| crystal | space group | case | method | remark | result |
|---|---|---|---|---|---|
| (101)-oriented Ta4CoAl surface | P4/mcc | 7.8 Å film | hybrid DFT (HSE06) | doubtful: it includes the strain energy of another functional's geometry | surface formation energy 2.8 J/m2 |
| TiTa5Al2C4 | P-3m1 | neutral Al vacancy, 48-atom cell | r²SCAN+SOC | - | density of states within about 0.4 eV of the Fermi energy 0.312 states/eV per atom |
| (110)-oriented TiSnS4 surface | Imma | 10.0 Å film | DFT-PBEsol | - | ionization energy 6.2 eV |
| Sr3Al2SnGe | Imm2 | neutral germanium vacancy defect (Vac(Ge)), 35-atom cell | DFT (r2SCAN) | - | average outward displacement of the defect's nearest neighbors 0.001 Å; maximum host-atom displacement 0.131 Å |
| (10-10)-oriented V2CrB6 surface | P6/mmm | 17.8 Å film | rMS-RPBEl | doubtful | net magnetization 0.1 μ_B/atom |
| HgMg3Te4 | Pmm2 | - | PET-OMat-S (machine-learned potential) | - | ΔHf -0.7 eV/atom |
| CoB2O4 | C2/c | - | DFT (r2SCAN) | not the ground state; doubtful | calculated max. energy gap near EF 1.456 eV |
| (10-10)-oriented ScZr8 surface | P6/mmm | 7.4 Å film | hybrid DFT (HSE06) | - | calculated band gap Eg 0.0 eV |
| ordered Hf0.5Ti0.5S1.25Se0.75 | P3m1 | substitutional lutetium impurity at the hafnium site (Lu(Hf)) (site 1 of 2), 1 in 8 | HSE06+D3(BJ) | doubtful: a missing or small moment may come from starting with too little spin, or none | calculated max. energy gap near EF 0.454 eV; calculated HOMO-LUMO gap 0.000 eV |
| Li2PdBr6 | P-31m | freestanding sheet, 2 layers | HSE06+D3 | - | energy of cleavage 0.1 J/m2 |
| Co4Al5Si | P-1 | substitutional gallium impurity at the cobalt site (Ga(Co)) (12-fold site), 1 in 12 | HSE12s | - | density of states within about 0.4 eV of the Fermi energy 0.332 states/eV per atom |
| Li5NbO5 | C2/c | neutral oxygen vacancy defect (Vac(O)) (site 3 of 3), 44-atom cell, from the pure elements | hybrid DFT (HSE06) | doubtful: it includes the strain energy of another functional's geometry | formation enthalpy 6.3 eV |